DFT results

DFT-HSE06 gives a Mg-for-Cu substitution (Mg_Cu) in Cu2ZnSiSe3Te (No. 8) (substituted fraction x = 1/8) a calculated widest gap near the Fermi level of 1.141 eV and a calculated gap between filled and empty levels of 0.000 eV.
HSE06+D3(BJ) gives a neutral Se-on-Ga antisite defect (Se_Ga) (next to 1 Al and 3 Te) in GaAlTeSe (No. 156) (supercell of 48 atoms) (remark: doubtful: the moment doesn't fit the electron count, so bands are partly filled on this k-mesh) a calculated widest gap near the Fermi level of 0.678 eV, a calculated gap between filled and empty levels of 0.000 eV, a net spin moment of the cell of 0.500 μB and a largest spin moment on one atom of 0.238 μB.
DFT-PBEsol predicts that Ir substituting for V in D022 VAl3 (I4/mmm) (1 in 9) has a substitution energy of -0.2 eV.
DFT-r2SCAN predicts that the (010) surface of Ti2WCo3Ge3 (Amm2) (15.7 Å film) has a net magnetic moment of 0.3 μB/atom.